Task: estimate the PET-OMat-S+D3(BJ) (machine-learned potential) result for Zr2I3Br3 in Pm (at 1.5 GPa).
Answer: volume 30.9 Å³/atom

Q: What does PBEsol give for CdSiN2 in R3m?
A: The volume is 12.1 Å³/atom.

Task: estimate the PBEsol result for rhombohedral InAuSbCl in R3m (under an applied pressure of 1.5 GPa).
Answer: volume 24.9 Å³/atom

Task: estimate the PBEsol result for monoclinic GaMo₄Se₄S₄ in Cm.
Answer: volume 18.5 Å³/atom